Computed values

r2SCAN+U gives Co1 Fe2 Ni1 O12 Sr4 (space group Cm) a net spin moment of 0.55 μ_B/atom.
r2SCAN gives RbCuCrTeSeS (space group P21/m) a net spin moment of 0.43 μ_B/atom.